The reaction La-O + H2O → La-OH + H-O of one molecule with one La-O bond in glassy La2O3 (at one 2.35 Å bond picked as typical, with the attacked La bonded to 6 O, and the leaving O to 4 La at angles of 92°, 100° and 159° to the bond) was studied in PBE0-D3(BJ) on r²SCAN+rVV10 geometries (remark: a learned potential made the glass), where its calculated band gap at Γ of the host cell before the molecule is added equals 5.65 eV.

gaseous MgO (name: magnesium monoxide) was studied in G0W0@ωB97X-D3(BJ)//ωB97X-D3(BJ) (remark: not checked against measurements; spin-contaminated), where its electron binding energy of occupied level 2, numbered downward from the highest with degenerate levels taken together equals 10.3 eV, its electron binding energy of occupied level 3, numbered downward from the highest with degenerate levels taken together equals 11.1 eV, its electron binding energy of occupied level 4, numbered downward from the highest with degenerate levels taken together equals 11.4 eV, its electron binding energy of occupied level 5, numbered downward from the highest with degenerate levels taken together equals 11.8 eV, its electron binding energy of occupied level 6, numbered downward from the highest with degenerate levels taken together equals 12.9 eV and its electron binding energy of occupied level 7, numbered downward from the highest with degenerate levels taken together equals 26.3 eV.

the reactant complex of the gas-phase ligand exchange Ga(CH3)F2 + Al(CH3)3 → Ga(CH3)2F + Al(CH3)2F (singlet) was studied in ωB97X-D3(BJ), where its molar entropy at 298 K and 1 bar referenced to the isolated reactants equals -187.5 J/(mol K), its additional inter-reactant Ga–Al bond distance equals 2.51 Å, its Mayer bond index of the additional Ga–Al bond joining the two reactants equals 0.25, its additional inter-reactant C–Al bond distance equals 2.19 Å, its Mayer bond index of the additional C–Al bond joining the two reactants equals 0.55 and its Hirshfeld charge of the first reactant fragment equals -0.12 e.

Sr on Ce's site in ceria (CeO2) in Fm-3m (with the pure elements as reservoirs) was studied in r²SCAN with HSE06 band edges (remark: not checked against measurements), where its defect formation energy at mid-gap equals 5.14 eV and its favored charge state for the Fermi level at the gap center equals -2 e.

A Br atom (in Br4Ti; bonded to Ti, and to Mo of the surface; one of 2 alike) of reacted TiBr4 (split into Br2Ti (on Mo) and 2 × Br (on Mo)) on bare Mo(110) (coverage 0.89 per nm²) was studied in r²SCAN ΔSCF on r²SCAN+rVV10 geometries (remark: its lab check passed, but had no case like this; other products may be lower), where its Br 3d5/2 BE (vs. EF, one-point calibration to experiment) equals 69.35 eV.

A freestanding 2.88 nm thick membrane with (001) surface orientation, made of Al3Hf in #139 (D022 structure, 13 atomic layers, both faces Al-terminated, 300 K, current along [110]) was studied in PBEsol on rescaled r²SCAN geometries (remark: not checked against measurements), where its G_ball/W (ΔEF = -0.2 eV) equals 14.6 G₀/nm, its G_ball/W (ΔEF = -0.1 eV) equals 14.3 G₀/nm, its G_ball/W (ΔEF = +0.1 eV) equals 14.4 G₀/nm and its G_ball/W (ΔEF = +0.2 eV) equals 14.0 G₀/nm.

An H atom (neighbours Zn at 1.67 Å (which has 3 O), Zn at 1.76 Å (3 O), Zn at 1.92 Å (3 O); nearest O at 2.46 and 2.78 Å; H at 2.07 Å) at an O vacancy holding two H (charge 0; as two H on metals; the missing O was bonded to 1 Ga and 3 Zn; nearest metals Zn at 2.0 Å, Ga at 2.2 Å, Zn at 2.3 Å, Zn at 2.3 Å and Ga at 3.3 Å) in amorphous Ga-Zn mixed oxide with a molar Ga-to-Zn ratio of 1:2 was studied in r²SCAN (remark: such values missed their lab check, which had only other elements; a learned potential made the glass), where its ²H quadrupole coupling constant C_Q equals -0.046 MHz and its ηQ equals 0.16.

Within PBEsol on HSE06 geometries, Pd substituting for Ga in GaP (charge 0, spin 3/2, about Td symmetry, nucleus: P with 1 Pd at 2.36 Å and 3 Ga at 2.36 Å, 2.36 Å from the atom with the most spin, mean of 4 alike) (remark: the ground state is unsure; the isotropic part lacks core polarization; in a test radical the isotropic part was over 25% off the all-electron value) is found to have a ³¹P Fermi contact hyperfine constant of 69.8 MHz and an anisotropic part of the ³¹P hyperfine tensor, (A∥ − a_iso)/2 of 24.7 MHz.